PET-OMat-S (machine-learned potential) predicts that Mg2Hg2SeTe3 (P-4m2) (remark: without LO-TO splitting) has a maximum zone-center phonon frequency (no LO-TO splitting) of 272 cm-1.